At the PET-OMAD-S+D3(BJ) (machine-learned potential) level, the wurtzite GaP (11-20) surface (7.7 Å film) shows a surface energy γ of 1.10 J/m2. As measured, GaP (F-43m) has a surface energy of 2 J/m² (single crystal, (111) face, indentation bend fracture).
According to HSE, a neutral missing Rb atom (VRb) in tetragonal Rb2NbSeCl5 (I4mm) (36-atom cell, from the pure elements) (remark: doubtful: it includes the strain energy of another functional's geometry) has a defect formation enthalpy ΔHf of 5.13 eV.
At the GGA-PBEsol level, Mg2Si (P4/nmm) (remark: doubtful) shows a mean density of states in a window of roughly ±0.4 eV centred on EF of 0.273 states/eV per atom.
At the LDA level, a neutral missing Ni atom (VNi) (site 1 of 2) in cubic Ti6Ni7Al16 (Fm-3m) (29-atom cell, from the pure elements) (remark: doubtful: it includes the strain energy of another functional's geometry) shows a defect formation enthalpy ΔHf of 1.91 eV.
According to HSE, monoclinic Ge11Si (C2) has a computed maximum gap around the Fermi energy of 0.825 eV and a computed E_LUMO − E_HOMO of 0.825 eV.
According to r²SCAN, the tetragonal TaRh2Ga (110) surface (P4/mmm) (4.1 Å film) has a mean distance to the closest neighbouring atom of 2.622 Å, a film thickness measured between the outermost atomic centers of 2.212 Å and a smallest interatomic separation of 2.595 Å.
At the PET-OMat-S (machine-learned potential) level, orthorhombic Hf3TiV2Si4Ge2 (Pmm2) shows a maximum phonon frequency at Γ (simulation cell) of 368.7 cm^-1.
According to r²SCAN+D3(BJ), a neutral missing Hg atom (VHg) in tetragonal CdHg2S3 (I-4m2) (30-atom cell) (remark: doubtful: the moment doesn't fit the electron count, so bands are partly filled on this k-mesh) has a cell spin magnetic moment of 0.862 μ_B and a largest local spin magnetic moment μ_spin of 0.076 μ_B.